Au3NbSeTe3 (space group R3m) / MGGAC / hole mass (harmonic mean over directions): 0.325 m_e
orthorhombic TlK₂PO₄ (space group #44), -0.75% biaxial strain in the (001) plane / HLE17 (remark: doubtful) / hole mass (harmonic mean over directions): 1.662 m_e